Computed values

With DD-PBE0 on HSE06 geometries, we obtain for interstitial Fe in 4H-SiC (space group P63mc) (4H polytype, charge 0, spin 1, about C3v symmetry, nucleus: C with 4 Si at 1.88 to 1.89 Å, 4.63 Å from the atom with the most spin, mean of 3 alike) a ¹³C Fermi contact term a of 4.14 MHz, a dipolar ¹³C hyperfine coupling constant T (A∥ = a_iso + 2T) of 0.80 MHz and a net spin within the atom's Voronoi cell of 0.013 electrons.